Q: What does r2SCAN meta-GGA give for Gd2Pd6In in P-3m1 (-1.5% strain applied along the [0001] axis)?
A: The volume is 18.9 Å³ per atom.

Task: estimate the GFN1-xTB (tight binding) result for CdPb4Te2Se3 in Cm.
Answer: volume 27.6 Å³ per atom

Q: What does DFT-LDA give for POF in P21?
A: The volume is 14.5 Å³ per atom.

Task: estimate the r2SCAN meta-GGA result for Zr2CoRuSi2 in C2/m.
Answer: volume 15.4 Å³ per atom